First-principles data

formula & space group & system & method & remark & result & observed \\
\hline
the gas-phase dissociative electron attachment e⁻ + GeMe3(OH) → GeMe3 + OH⁻ & - & - & CCSD(T)//ωB97X-D3(BJ) & not checked against measurements & E$_{th}$ (thermochemical, 0 K) 2.86 eV & - \\
gas-phase ligand exchange between Rh(CH$_{2}$CHCH$_{2}$)(CO)$_{2}$ and SiH$_{2}$Cl$_{2}$ to form RhCl(CO)$_{2}$ and SiH$_{2}$ClCH$_{2}$CHCH$_{2}$ & - & - & ωB97X-D3(BJ) & - & relative entropy ΔS of the singlet TS in step 2 of 2 at 298 K and 1 bar (separated reactants as zero) -186.2 J/(mol K); ΔZPE‡ relative to separated reactants (singlet path, step 2 of 2) 5.4 kJ/mol & - \\
tetragonal (P42/nmc) phase of HfO$_{2}$ doped with Sc on 6.25% of cation sites, with 1.56% of the O sites vacant for charge compensation & - & ε$_{xx}$ = ε$_{yy}$ = -2% referred to the polar phase's (111) plane, this phase's own lowest-energy orientation, one SQS realization, Hf$_{30}$Sc$_{2}$O$_{63}$ & r²SCAN & the same calculation in r2SCAN+rVV10 missed its lab check; the tetragonal cell is distorted, and is tetragonal only on average & one third of the trace of the static dielectric tensor at fixed strain 26.7; out-of-plane static permittivity at fixed strain, fourfold axis about 55° from the film normal 25.4; ε$_{min}$^S (static, smallest principal value) 16.5; median principal value of the static relative permittivity tensor, constant strain 31.3; maximum principal static dielectric constant, strain-clamped 32.3 & - \\
VSi$_{2}$(11-20) surface & P6$_{2}$22 & outer planes as cut: V2Si2/Si2/VSi2/V2Si4 at depths of 0.0/0.1/1.2/2.3 Å & r2SCAN+rVV10//rev-vdW-DF2 & not checked against measurements & E$_{vac}$ − E$_{F}$ 4.37 eV & VSi2 (P6222): work function 3.2 eV (298 K) \\
formation of cyclo[CCHCH(O)CHCH]* and H* from cyclo[CH(O)CHCHCHCH]* on the W(110) facet & - & - & harmonic transition-state theory on rev-vdW-DF2 & this method missed its lab check on barriers & log10(k$_{f}$/s⁻¹) at 200 °C 6.1; log10(k$_{f}$/s⁻¹) at 300 °C 7.4; log10(k$_{f}$/s⁻¹) at 400 °C 8.2; base-10 logarithm of the per-site reverse rate constant in s⁻¹ at 300 °C and unit coverages 4.7 & - \\
bilayer van der Waals heterostructure of SnS$_{2}$ on ZrS$_{2}$ in the antiparallel AbC AcB configuration & - & registry given bottom first, anions in caps, strained to a shared lattice constant a & LDA & not checked against measurements & E$_{VBM}$ − E$_{vac}$ (top side) -6.477 eV; CB edge position vs. top vacuum level -5.504 eV & - \\
antipolar orthorhombic (Pbca) ZrO2 with Ce on 6.25% of the cation sites, with the dopants filling adjacent cation planes in turn, normal to the polar phase's b axis & - & stress-free, Zr30Ce2O64 cell & LDA & not checked against measurements & calculated bandgap (counting any defect levels) 2.29 eV & - \\
gaseous SCl3⁻ & - & singlet, anion of: sulfur trichloride & ωB97X-D3(BJ) & - & harmonic vibrational frequency of mode 1 of 6 (ascending order) 143 cm^-1; harmonic vibrational frequency of mode 2 of 6 (ascending order) 173 cm^-1; harmonic vibrational frequency of mode 3 of 6 (ascending order) 184 cm^-1; harmonic vibrational frequency of mode 4 of 6 (ascending order) 231 cm^-1; harmonic vibrational frequency of mode 5 of 6 (ascending order) 259 cm^-1; harmonic vibrational frequency of mode 6 of 6 (ascending order) 533 cm^-1 & - \\
the gas-phase reaction RuO3 → RuO + O2 & - & - & ωB97M-V//PBE0-D3(BJ) & not checked against measurements; unsure, as CCSD(T) disagrees; spin-orbit coupling is treated only roughly & reaction enthalpy at 298 K 385.6 kJ/mol & - \\
bare Ru(0001) & - & reaction OctPO3H2 → C8H18O3P* + H* (by O-H scission; OctPO3H2 = octylphosphonic acid), 1.57 nm² cell, gas at 10 Pa & transition-state theory on rev-vdW-DF2//r2SCAN+rVV10 & this method missed its lab check on sticking probabilities; crowded by its periodic images & log10(net TOF / s⁻¹) at 150 °C, without competing reactions 4.3; log10(net TOF / s⁻¹) at 250 °C, without competing reactions 4.2; log10(net TOF / s⁻¹) at 350 °C, without competing reactions 4.2; log10(net TOF / s⁻¹) at 450 °C, without competing reactions 4.1 & - \\
fluorinated wurtzite ZnO(10-10), with 11.9 F per nm² & - & ligand transfer F* + HI → I* + HF, which hands I to a top Zn atom (originally bonded to 4 F and 1 O), 1.34 nm² cell & transition-state theory on r2SCAN+rVV10 & this method missed its lab check on barriers; the surface is metastable, as it has a lower form & log10 of the rate constant (s⁻¹) from the adsorbed state at 150 °C 11.7; log10 of the rate constant (s⁻¹) from the adsorbed state at 250 °C 11.7; log10 of the rate constant (s⁻¹) from the adsorbed state at 350 °C 11.8 & - \\
alpha-Al2O3 & R-3c & Hf on Al's site, neutral, 1 unpaired electron & r²SCAN & - & on-site IFC of Hf (softest axis) 18.2 eV/Å²; Hf self-force constant in the principal direction of intermediate stiffness 32.9 eV/Å²; Hf self-force constant along the stiffest principal axis 32.9 eV/Å² & - \\